| crystal | symmetry | case | method | remark | result | experiment |
|---|---|---|---|---|---|---|
| tetragonal Na2SnBi5 | I4/mmm, tetragonal | - | WC | - | ΔE_f -0.2 eV atom⁻¹ | - |
| monoclinic ordered Ge0.5Si0.5O2(010) surface | Pc, monoclinic | 10.2 Å thick film | PBEsol | - | ionization energy 8.0 eV | - |
| Si3GeC2 | Cc | - | PBEsol | - | ΔE_f 0.1 eV atom⁻¹ | - |
| Ir2PdNiSi4 | Pm | - | MACE-MPA-0 (machine-learned potential) | - | ΔE_f -0.6 eV atom⁻¹ | - |
| TaNbN2 | Amm2 | (100) surface, 7.4 Å film | PBE | - | average distance from each atom to its closest neighbor 2.144 angstrom; slab thickness between the outermost nuclei 5.750 angstrom; minimum distance between any two atoms 2.044 angstrom | - |
| trigonal FeCoNi | P3m1, trigonal | - | PW91 | - | electronic density of states near the Fermi level (within about 0.2 eV) 1.179 states/eV per atom; mean Fermi velocity ⟨v_F⟩ 2.508 10⁵ m/s; spin polarization near E_F -74.16 %; largest on-site spin moment 2.589 μB | - |
| monoclinic ordered W0.25Mo0.75S2 | Pm, monoclinic | sheet, number of layers: 1 | PBE+D3(BJ) | - | ionization energy 5.8 eV | - |
| cubic BaSnO3 | Pm-3m | Fe substituting for Sn, 25% Fe | PBEsol | - | calculated largest energy gap near the Fermi level 0.311 eV; calculated energy separation between the highest filled and lowest empty states 0.000 eV | undoped BaSnO3 (perovskite, Pm-3m): band gap = 3.0 eV (approximate) |
| orthorhombic FeTeS | Pmn21, orthorhombic | bismuth at the tellurium position (Bi_Te), Bi doping level: 12.5% | WC | doubtful: the moment doesn't fit the electron count, so bands are partly filled on this k-mesh | calculated energy separation between the highest filled and lowest empty states 0.000 eV | - |
| monoclinic Ga2S2Se | Cc, monoclinic | - | PET-MAD-S 1.6 (machine-learned potential) | - | ΔE_f -0.8 eV atom⁻¹ | - |
| monoclinic ordered Hf0.5Zr0.5O2(001) surface | P21, monoclinic | 10.6 Å thick film | PBE | - | conduction band minimum below the vacuum level 1.6 eV | - |
| monoclinic ordered Sn0.25Si0.25Ge0.5 | Cm, monoclinic | - | r2SCAN | - | bulk modulus B 67 GPa | - |